Simulation summary

β-PbO, silicon substituting for lead (Si_Pb), 1 in 16
functional: DFT (LDA)
remark: doubtful: it includes the strain energy of another functional's geometry
ΔE_sub: -0.96 eV

VRu4Ge3 (space group I4/mmm), (100) surface, 10.6 Å film
functional: hybrid DFT (HSE06)
net spin moment: 0.00 μB per atom

Hf2MoIn (space group P4/mmm), (110) surface plane, 7.2 Å film
functional: DFT (r2SCAN)
electron work function: 4.46 eV

Ag2TeS3 (space group Cc)
functional: MS1
directionally averaged hole effective mass (harmonic mean): 1.762 mₑ

Ti2AlC (space group R3m), (11-20) surface plane, 9.1 Å film
functional: EV93
DOS within ~0.2 eV of E_F: 0.751 states/eV per atom

Ir3Al4 (space group R-3m), (0001) surface plane, 20.2 Å film
functional: DFT (LDA)
DOS within ~0.2 eV of E_F: 0.438 states/eV per atom

MnCN2 (space group R-3m), arsenic substituting for nitrogen (As_N), 1 in 16
functional: DFT-PBEsol
total spin magnetic moment of the cell: 0.000 Bohr magnetons
largest on-site spin moment: 4.159 Bohr magnetons

LiFeO3 (space group Pnna), (100) surface, 7.1 Å film
functional: r2SCAN+rVV10
remark: not the ground state
largest on-site spin moment: 2.176 Bohr magnetons

Hf2V3Pt (space group R-3m), neutral Pt-on-Hf antisite, 24-atom cell, from the pure elements
functional: rev-vdW-DF2
remark: doubtful: it includes the strain energy of another functional's geometry
energy of formation: 0.39 eV

Sc2Te3 (space group R-3c), (0001) surface plane, 9.9 Å film
functional: DFT (r2SCAN)
IP: 5.77 eV

WIr3Co2, (110) film, about 8 Å thick (on the ordered crystal's own axes)
functional: BEEF-vdW
electron work function: 5.03 eV

Y2ScGa2 (space group P4/mbm), lutetium substituting for yttrium (Lu_Y), 1 in 12
functional: hybrid DFT (HSE06)
remark: doubtful: it includes the strain energy of another functional's geometry
ΔE_sub: 0.16 eV